First-principles data

We ran scalar-relativistic MP2 on a single gas-phase pair of neutral Be and Cd atoms (state: lowest found, energy reference: free atoms) (remark: not checked against measurements; less sure, as one determinant describes the pair poorly) and found that its interaction energy (0.7 Å apart) is 157.2 eV and its interaction energy (2.2 Å apart) is 0.951 eV. We ran BEEF-vdW on rescaled rev-vdW-DF2 geometries on germanium substituting for a single nickel atom 0.7 Å beneath the nickel-terminated (100) surface of delta-Ni₂Si (cell edges b₀ < a₀ < c₀, Ge sits off the site in the optimized structure) (remark: the same calculation in rev-vdW-DF2 missed its lab check on pure metals; reference state: a host atom moved far off its site) and found that its segregation energy (from the like site 3.8 Å deep, negative if this site is favored) is -1.53 eV. When an isolated pair of neutral Cr and In atoms (lowest electronic state found, classical scattering by the repulsive part of the potential, by centre-of-mass energy) is calculated with scalar-relativistic LDA (remark: not checked against measurements), the momentum-transfer cross section (at 100 eV) is 4.41 Å², the momentum-transfer cross section (at 300 eV) is 2.66 Å², the momentum-transfer cross section (at 1000 eV) is 1.41 Å² and the momentum-transfer cross section (at 3000 eV) is 0.748 Å². We ran r2SCAN+rVV10//rev-vdW-DF2 on the splitting of adsorbed SiCl₃CH₃ into adsorbed SiCl₂CH₃ and one chlorine adatom on the silicon-terminated (210) face of TiSi (axis lengths b < c < a) (remark: the same calculation in rev-vdW-DF2 missed its lab check) and found that its activation barrier from the adsorbed reactant is 0.39 eV and its energy of the transition state relative to the gas-phase reactant is -0.25 eV. When the coincidence interface of Cu(111) with Si-terminated 3C-SiC(111) (lattices matched 13:9 by surface cells, in-plane rotation 13.9°, SiC lattice strained to fit by -1.4% and -1.4%) is calculated with r2SCAN+rVV10 (remark: not checked against measurements; an idealized interface), the work of cleaving inside the Cu, leaving its interfacial layer attached is 3.52 J/m². When the reaction Si-OH + H2 → Si-H + H2O of one molecule with one Si-OH bond in amorphous SiO2 with one OH group to six Si (modelled as Si36O75H6) (at one 1.62 Å bond picked for a low transition state, with the attacked Si bonded to 4 O, and the leaving O to 1 H and 1 Si at an angle of 118° to the bond) is calculated with r2SCAN+rVV10 (remark: barely checked against measurements; the glass is a bond-switching model; probably about 0.2 eV too low, to judge by coupled cluster on molecules), the transition-state energy (relative to the free gas and the empty glass) is 2.19 eV and the activation barrier (from the molecule's lowest state beside the bond) is 2.15 eV. When CaRh2Ge2 (I4/mmm) is calculated with TASK (remark: not checked against measurements), the Fermi surface area summed over both spins is 16.8 Å⁻², the mean Fermi velocity is 7.58 ×10⁵ m/s and the density of states at the Fermi level is 0.260 states/(eV atom). When the gas-phase reaction B(OMe)3 + H2S → B(OMe)2(SH) + MeOH is calculated with CCSD(T)//PBE0-D3(BJ) (remark: not checked against measurements; the barrier from the reactants' complex may be much higher), the activation enthalpy at 298 K (one step, from separated reactants) is 121.4 kJ/mol. We ran ωB97M-V/SMD//B3LYP-D4 on TS2 (Si–Ge bond cleavage, SiGe model cluster SiH₂(OH)-Ge(SiH₃)₃, aqueous F⁻ etchant) (3 further explicit waters, etchant at 1 mol/L, associative path; at this point: Si-Ge breaks) and found that its Si-Ge Wiberg bond order (bond to the leaving group) is 0.66, its intrinsic atomic orbital charge on the central Si is 1.15 e and its intrinsic atomic orbital charge on the leaving Ge is -0.40 e. We ran transition-state theory on optB88-vdW//r2SCAN+rVV10 on the reaction Ru(tmm)(CO)3 → Ru(tmm)(CO)2* + CO (Ru(tmm)(CO)3 = tricarbonyl(trimethylenemethane)ruthenium) at a full inhibitor layer of acetic acid (bound by AcOH + OH* → C2H3O2* + H2O; 4.1 per nm²), less one molecule per cell, on amorphous MoO₃, OH coverage 4.1 nm⁻² (native MoOx model) (10 Pa gas pressure, 1.46 nm² cell) (remark: not checked against measurements; a structure isn't fully relaxed; from a constrained structure, not a true saddle; one patch of a glass that a learned potential made; the reference layer relaxed to a lower form; the separated products may be too high; with estimated vibrations) and found that its log10 of the net rate per site in s⁻¹, ignoring competing reactions (150 °C) is -12.4, its log10 of the net rate per site in s⁻¹, ignoring competing reactions (250 °C) is -10.1 and its log10 of the net rate per site in s⁻¹, ignoring competing reactions (350 °C) is -8.5. We ran ωB97X-D3(BJ) on gaseous SnMe2(OH) (name: hydroxodimethyltin) and found that its Hirshfeld charge on the Sn atom is 0.46 e, its least positive Hirshfeld charge on one methyl ligand is -0.11 e, its most positive Hirshfeld charge on one methyl ligand is -0.10 e, its Hirshfeld charge on the hydroxo ligand is -0.25 e, its Hirshfeld spin population on the Sn atom is 0.66 and its lowest Hirshfeld spin population on one methyl ligand is 0.12. We ran LAK on r2SCAN geometries on an O atom (bonded to 1 In, 2 Ga and 1 Zn; 2.63 Å from the defect) at an O vacancy holding one H (charge +1; as H on metal; the missing O was bonded to 3 In and 1 Zn; nearest metals Zn at 1.8 Å, In at 2.2 Å, In at 2.3 Å, In at 2.5 Å and In at 3.6 Å) in amorphous In-Ga-Zn-O (In:Ga:Zn = 5:1:3) (remark: such values missed their lab check; a learned potential made the glass) and found that its quadrupole coupling C_Q of ¹⁷O is 2.59 MHz. When an O atom (in a molecule with no bond to the surface; bonded to C; accepting 2 H bonds from O) of intact adsorbed acetylacetone (enol) on α-cristobalite SiO₂(101) surface with 4.9 single silanol groups per nm² (adsorption density 0.61 nm⁻²) is calculated with r2SCAN on r2SCAN+rVV10 geometries, the Bader charge of O (ground state) is -1.20 e, the Bader charge of O (with the core hole, counting its charge) is -0.71 e and the adsorbate's gain of Bader electrons with the core hole (which overstates the charge transfer) is 0.08. We ran PBE0-D3(BJ)/SMD//B3LYP-D4 on the aqueous oxidation of the Si-Si bond of Si(SiH3)(OH)2-SiH3 (a cluster model of silicon) by H2O2 with HF (3 further explicit waters, etchant at 1 mol/L, its parts already together, multistep oxidation) (remark: this method missed its lab check) and found that its Gibbs energy of the reactant complex relative to the separated reactants (25 °C) is 9.1 kJ/mol, its Gibbs energy of the first transition state relative to the separated reactants (Si-O forms and H transfer, 25 °C) is 70.6 kJ/mol, its Gibbs energy of the intermediate relative to the separated reactants (adduct, 25 °C) is 65.6 kJ/mol, its Gibbs energy of the second transition state relative to the separated reactants (Si-O forms, Si-Si breaks, O-O breaks and 2 H transfers, 25 °C) is 74.0 kJ/mol and its Gibbs energy of the product complex relative to the separated reactants (25 °C) is -518.3 kJ/mol. When cyclo[CH₂CH₂CH₂CH₂CH₂CH₂]* → cyclo[CH₂CH₂CH₂CH₂CH₂CH]* + H* on Ru(101̄5) is calculated with harmonic transition-state theory on r2SCAN+rVV10//rev-vdW-DF2 (remark: the same calculation in rev-vdW-DF2 missed its lab check on barriers), the log10 of the forward rate constant in s⁻¹ (200 °C) is 10.4, the log10 of the forward rate constant in s⁻¹ (300 °C) is 10.8, the log10 of the forward rate constant in s⁻¹ (400 °C) is 11.1, the log10 of the backward rate constant in s⁻¹ (300 °C, per site at unit coverages) is 5.7 and the log10 of the reaction probability per collision from the gas (300 °C) is 0.0. We ran DFT (r2SCAN) on planar-constrained hexagonal h-Al₀.₈₃Sc₀.₁₇N with 8.33% of the cations replaced by Ga (unstressed, disorder represented by a single Al₃₆Sc₈Ga₄N₄₈ quasirandom cell) (remark: not checked against measurements) and found that its energy relative to the wurtzite phase is 182.5 meV per formula unit.